Ga4PAsSb2 (space group I-4) | PET-OMat-S (machine-learned potential) | formation energy from the elements: -0.23 eV per atom
MnLiSi2O6 (space group C2/c) | PBE+U | formation energy from the elements: -2.81 eV per atom